Computed values

Formula, Symmetry, Method, Result
Cs2EuSnCl6, Fm-3m, HSE06, calculated least direct gap 2.84 eV; calculated band gap with spin-orbit coupling 2.47 eV
Ag2In2SnS6, "C2/m, No. 12", r2SCAN, calculated least direct gap 1.32 eV; calculated band gap with spin-orbit coupling 1.02 eV
LiVHP2O7, "P-1, No. 2", HSE06, calculated least direct gap 4.00 eV
H2Te2O3F4, Fdd2, HSE06, calculated least direct gap 6.15 eV; calculated band gap with spin-orbit coupling 6.02 eV; calculated least direct gap with spin-orbit coupling 6.02 eV
PbH3SBr3, "Cm, No. 8", HSE06, calculated least direct gap 3.72 eV; calculated band gap with spin-orbit coupling 2.74 eV; calculated least direct gap with spin-orbit coupling 2.93 eV
BaAs2S4, "Cc, No. 9", HSE06, calculated least direct gap 2.89 eV; calculated band gap with spin-orbit coupling 2.80 eV
SrZnAsH, "P4/nmm, No. 129", HSE06, calculated least direct gap 1.38 eV; calculated band gap with spin-orbit coupling 1.30 eV
CuAl5Se8, "C2, No. 5", HSE06, calculated least direct gap 2.27 eV; calculated band gap with spin-orbit coupling 2.25 eV
KLa2NbO6, "C2/m, No. 12", HSE06, calculated least direct gap 5.27 eV; calculated band gap with spin-orbit coupling 5.27 eV
KNaUF6, "P-3, No. 147", HSE06, calculated least direct gap 3.70 eV
ZnMnF5, P21/c, HSE06, calculated least direct gap 3.92 eV
CoB2O4, "C2/c, No. 15", HSE06, calculated least direct gap 4.28 eV
AgFe2Cl6, C2, HSE06, calculated least direct gap 1.99 eV
Cs3BiV2O8, "P-3m1, No. 164", HSE06, calculated least direct gap 4.77 eV; calculated band gap with spin-orbit coupling 4.10 eV; calculated least direct gap with spin-orbit coupling 4.10 eV
SiNF, Pmn21, GW (G₀W₀@r2SCAN), calculated least direct gap 8.48 eV; quasiparticle weight at valence top 0.82; quasiparticle weight at conduction bottom 0.86
NaAlVCl6, "P-31c, No. 163", HSE06, calculated least direct gap 4.31 eV